Simulation summary

Rb2SO2F4 (I4/mmm) / HSE06 / θD^el: 205.2 K
Zr5HfMg3N3 (Cm) / PET-OMAD-S (machine-learned potential) / θD^el: 394.1 K
InMgNO (Pmc2_1) / PBEsol / θD^el: 407.8 K
PbNiCoCd (F-43m) / PBEsol / θD^el: 232.3 K
TaAlPbSrO6 (F-43m) / vdW-DF2 / θD^el: 480.9 K
Gd2ScInO (P4/mmm) / PBEsol (remark: not the ground state) / θD^el: 304.9 K
AgCrSe4 (P2/m) / MACE-MPA-0 (machine-learned potential) / θD^el: 210.9 K
ScSbSe3 (P2_1/m) / r2SCAN / θD^el: 187.9 K
Na3KSiCN4 (Cm) / PET-OMat-S (machine-learned potential) / θD^el: 333.0 K
Al4AgRhY2 (Amm2) / PBEsol / θD^el: 381.2 K
YSc2GaN4 (R3m) / PBEsol / θD^el: 633.4 K
TlMgKF4 (I4mm) / PBEsol / θD^el: 254.6 K
Sn4Ge3Si3 (Imm2) / MACE-MPA-0 (machine-learned potential) / θD^el: 237.1 K
PtMgP (P-6m2) / PBEsol / θD^el: 243.0 K
Cs2H4AsP (Imm2) / PET-OMat-S+D3(BJ) (machine-learned potential) / θD^el: 182.3 K
TaIr5 (C2/m) / PBEsol / θD^el: 419.8 K